* cyclo[CH(SiH)CHCHCHCH]_ads → cyclo[CH(Si)CHCHCHCH]_ads + H_ads at the Co/Si-terminated CoSi2(110) surface: RPBE//rev-vdW-DF2 (remark: the saddle has no imaginary mode on a rigid slab) transition-state energy relative to the adsorbed reactant 0.05 eV